Computed values

crystal, case, theory, remark, shift in C 1s binding energy from that of C bonded to 3 H and Al in gaseous trimethylaluminum (TMA) [eV]
OCH3-functionalized α-cristobalite SiO2(101) (4.9 groups/nm²), "C atom (in C2H6Al; bonded to 3 H and Al; one of 2 alike) of reacted AlMe3 (split into C2H6Al (on O) and C2H6 (with CH3 from the slab, with no bond to the surface)), at a coverage of 0.61/nm²", PBEsol ΔSCF on r2SCAN+rVV10 geometries, not checked against measurements; other products may be lower, -1.84